DFT results

At the PET-OMat-S (machine-learned potential) level, hexagonal CaGePt (P-62m) shows an isotropic shear modulus μ (Hill approximation) of 32.50 GPa, an E_Hill of 86.43 GPa, a c11 of 120.3 GPa, a c12 of 64.99 GPa, a c13 of 67.06 GPa and a c33 of 122.8 GPa. According to r²SCAN, Re3Fe3AlGa (Fmmm) has a DOS within ~0.4 eV of E_F of 0.675 states/eV per atom, a spin polarisation in the vicinity of the Fermi level of -9.88 % and a highest spin moment of any atom of 2.857 μB.